The neutral point defect V_{Hf} (site 2 of 2) in Hf4ZnInC2 (hafnium zinc indium carbide) in P-6m2, no. 187 (32 atoms per supercell) was studied in BEEF-vdW, where its DOS near EF (about ±0.4 eV) equals 0.468 states/eV per atom.